Calculated properties

## CH3CN on Cu(111)
rev-vdW-DF2 results
remark: this method missed its lab check on binding energies
adsorption free energy in the harmonic approximation at 200 °C and 10 Pa: 0.61 eV
adsorption free energy in the harmonic approximation at 300 °C and 10 Pa: 0.82 eV
adsorption free energy in the harmonic approximation at 400 °C and 10 Pa: 1.03 eV

## surface-bound CH3CCH on aluminum-terminated θ-CuAl2(001)
RPBE//rev-vdW-DF2 results
remark: the same calculation in rev-vdW-DF2 missed its lab check on binding energies
adsorption free energy in the harmonic approximation at 200 °C and 10 Pa: -0.31 eV
adsorption free energy in the harmonic approximation at 300 °C and 10 Pa: -0.06 eV
adsorption free energy in the harmonic approximation at 400 °C and 10 Pa: 0.20 eV

## SiH2F2 adsorbed on Ni/Si-terminated NiSi(111)
r²SCAN+rVV10//rev-vdW-DF2 results
remark: the same calculation in rev-vdW-DF2 missed its lab check on binding energies
adsorption free energy in the harmonic approximation at 200 °C and 10 Pa: 0.78 eV
adsorption free energy in the harmonic approximation at 300 °C and 10 Pa: 1.00 eV
adsorption free energy in the harmonic approximation at 400 °C and 10 Pa: 1.21 eV

## SiCl2 adsorbed on Si-terminated tetragonal WSi2(112)
r²SCAN+rVV10//rev-vdW-DF2 results
remark: the same calculation in rev-vdW-DF2 missed its lab check on binding energies
adsorption free energy in the harmonic approximation at 200 °C and 10 Pa: -1.28 eV
adsorption free energy in the harmonic approximation at 300 °C and 10 Pa: -1.02 eV
adsorption free energy in the harmonic approximation at 400 °C and 10 Pa: -0.76 eV

## SiCl2I2 adsorbate on a Si/Ti-terminated (131) slab of C54-type TiSi2 (bulk axes a < b < c)
rev-vdW-DF2 results
remark: this method missed its lab check on binding energies; an adsorbate has partly split; some starts fell apart, so it may be short-lived
adsorption free energy in the harmonic approximation at 200 °C and 10 Pa: -1.37 eV
adsorption free energy in the harmonic approximation at 300 °C and 10 Pa: -1.11 eV
adsorption free energy in the harmonic approximation at 400 °C and 10 Pa: -0.85 eV

## Co(EtCp)2 adsorbed on Al/Co-terminated CoAl(110)
optB88-vdW//rev-vdW-DF2 results
remark: the same calculation in rev-vdW-DF2 missed its lab check on binding energies
adsorption free energy in the harmonic approximation at 200 °C and 10 Pa: -0.14 eV
adsorption free energy in the harmonic approximation at 300 °C and 10 Pa: 0.18 eV
adsorption free energy in the harmonic approximation at 400 °C and 10 Pa: 0.49 eV

## adsorbate cyclo[CH2CH2CH2CH2CH2CH2CHCH] on an IrAl(110) slab with Al and Ir both in the terminating layer
r²SCAN+rVV10//rev-vdW-DF2 results
remark: the same calculation in rev-vdW-DF2 missed its lab check on binding energies
adsorption free energy in the harmonic approximation at 200 °C and 10 Pa: -0.45 eV
adsorption free energy in the harmonic approximation at 300 °C and 10 Pa: -0.17 eV
adsorption free energy in the harmonic approximation at 400 °C and 10 Pa: 0.11 eV

## CH3CH2CH2CH3 on Rh(111)
r²SCAN+rVV10//rev-vdW-DF2 results
remark: the same calculation in rev-vdW-DF2 missed its lab check on binding energies; the slab's lower magnetic state isn't used
adsorption free energy in the harmonic approximation at 200 °C and 10 Pa: 0.35 eV
adsorption free energy in the harmonic approximation at 300 °C and 10 Pa: 0.58 eV
adsorption free energy in the harmonic approximation at 400 °C and 10 Pa: 0.81 eV

## SiCl3OC(CH3)(CHC(CH3)(O)) on CoSi(100) terminated by both Co and Si
optB88-vdW//rev-vdW-DF2 results
remark: the same calculation in rev-vdW-DF2 missed its lab check on binding energies; a lower, chelated state may have been missed
adsorption free energy in the harmonic approximation at 200 °C and 10 Pa: -0.72 eV
adsorption free energy in the harmonic approximation at 300 °C and 10 Pa: -0.40 eV
adsorption free energy in the harmonic approximation at 400 °C and 10 Pa: -0.09 eV

## MoO2I2 adspecies on the Si termination of Mo3Si(110)
r²SCAN+rVV10//rev-vdW-DF2 results
remark: the same calculation in rev-vdW-DF2 missed its lab check on binding energies
adsorption free energy in the harmonic approximation at 200 °C and 10 Pa: -2.68 eV
adsorption free energy in the harmonic approximation at 300 °C and 10 Pa: -2.38 eV
adsorption free energy in the harmonic approximation at 400 °C and 10 Pa: -2.07 eV

## SiI3CH3 adsorbed on the Si-terminated (10-11) surface of hexagonal MoSi2
r²SCAN+rVV10//rev-vdW-DF2 results
remark: the same calculation in rev-vdW-DF2 missed its lab check on binding energies
adsorption free energy in the harmonic approximation at 200 °C and 10 Pa: 0.64 eV
adsorption free energy in the harmonic approximation at 300 °C and 10 Pa: 0.91 eV
adsorption free energy in the harmonic approximation at 400 °C and 10 Pa: 1.18 eV

## adsorbed CH3CCH on the Si-terminated (011) facet of PtSi (axes chosen so that b < a < c)
rev-vdW-DF2 results
remark: this method missed its lab check on binding energies
adsorption free energy in the harmonic approximation at 200 °C and 10 Pa: -0.92 eV
adsorption free energy in the harmonic approximation at 300 °C and 10 Pa: -0.66 eV
adsorption free energy in the harmonic approximation at 400 °C and 10 Pa: -0.40 eV